| crystal | system | method | remark | core-level Mo 3d5/2 binding energy (from the Fermi level, calibrated to one measured line) [eV] | core-level Mo 3d5/2 binding-energy shift (relative to the substrate's own line) [eV] |
|---|---|---|---|---|---|
| (110) surface of molybdenum with a 2×1 superstructure of oxygen in threefold hollows at half-monolayer coverage | surface Mo atom (bonded to 2 O and 10 Mo, and to N of the adsorbate; 1.1 Å below the adsorbate-free surface's top heavy atom; one of 2 alike) beside reacted Ta(NMe2)5 (split into C8H24N4Ta (on Mo and O) and C2H6N (on Mo)), adsorption density 0.89 nm⁻² | RPBE ΔSCF on r²SCAN+rVV10 geometries | its lab check passed, but had no case like this; other products may be lower | 228.28 | 0.38 |